Task: estimate the r²SCAN result for an O atom (bonded to 2 In, 1 Ga and 1 Zn; 3.28 Å from the defect) at interstitial H (charge -1; as a hydroxyl; nearest metals Zn at 2.4 Å, Zn at 2.6 Å, In at 2.8 Å, Zn at 3.2 Å and In at 3.3 Å) in amorphous InGaZnO<sub>4</sub> with a low mass density of 5.53 g cm⁻³ (remark: not checked against measurements; a learned potential made the glass; metals trap two of the electrons, and in HSE06 such forms are almost never as stable as charge +1; without the cell's charged background, about 0.2 eV higher per unit of positive charge; with the core hole its sign may differ).
Answer: initial-state O 1s core-level binding energy shift relative to the O average in the defect-free film 0.34 eV and ΔE<sub>B</sub>(O 1s, initial state) with respect to the same site in the defect-free cell 0.16 eV